DFT results

CdRb2SiSe4 in I-42m / r2SCAN / density ρ: 4.41 g/cm3 / energy above the lowest-energy combination of other phases: 19 meV/atom / cohesive energy of the solid: 3.20 eV atom⁻¹
CsI2 in I4/mmm / r2SCAN+rVV10 / density ρ: 4.13 g/cm3 / energy above the lowest-energy combination of other phases: 38 meV/atom / cohesive energy of the solid: 2.43 eV atom⁻¹
CdZn7S8 in F-43m / r2SCAN / density ρ: 4.23 g/cm3 / energy above the lowest-energy combination of other phases: 15 meV/atom / cohesive energy of the solid: 3.13 eV atom⁻¹
Tc2ZrPa in Fm-3m / r2SCAN / density ρ: 11.39 g/cm3 / energy above the lowest-energy combination of other phases: 55 meV/atom / cohesive energy of the solid: 6.49 eV atom⁻¹ / density of states at the Fermi level: 0.69 per eV per atom
Cd2Ag3Sr3 in Cmcm / r2SCAN / density ρ: 5.89 g/cm3 / energy above the lowest-energy combination of other phases: 13 meV/atom / cohesive energy of the solid: 2.33 eV atom⁻¹ / density of states at the Fermi level: 0.58 per eV per atom
fergusonite YNbO4 in C2/c / r2SCAN / density ρ: 5.53 g/cm3 / energy above the lowest-energy combination of other phases: -113 meV/atom / cohesive energy of the solid: 7.12 eV atom⁻¹; vs expt.: density 5.52 g/cm³
Pt2Ni12Si7 in P-6 / PBEsol / density ρ: 9.12 g/cm3 / energy above the lowest-energy combination of other phases: 51 meV/atom / density of states at the Fermi level: 0.49 per eV per atom
VSc3O6 in R-3 / r2SCAN+rVV10 / density ρ: 4.11 g/cm3 / energy above the lowest-energy combination of other phases: 12 meV/atom / cohesive energy of the solid: 7.07 eV atom⁻¹
Ba12CaAu7 in R-3 / r2SCAN / density ρ: 5.45 g/cm3 / energy above the lowest-energy combination of other phases: 29 meV/atom / cohesive energy of the solid: 3.09 eV atom⁻¹ / density of states at the Fermi level: 0.78 per eV per atom
KLiTiO3 in Cmcm / r2SCAN / density ρ: 3.14 g/cm3 / energy above the lowest-energy combination of other phases: 2 meV/atom / cohesive energy of the solid: 5.37 eV atom⁻¹
Ge2AsTe6 in C2/c / r2SCAN+rVV10 / density ρ: 6.40 g/cm3 / energy above the lowest-energy combination of other phases: 96 meV/atom / cohesive energy of the solid: 2.85 eV atom⁻¹ / density of states at the Fermi level: 0.42 per eV per atom
α-cadmium(II) sulfate / r2SCAN+rVV10 / density ρ: 4.82 g/cm3 / energy above the lowest-energy combination of other phases: -111 meV/atom / cohesive energy of the solid: 4.22 eV atom⁻¹; vs expt.: density 4.691 g/cm³ (orthorhombic)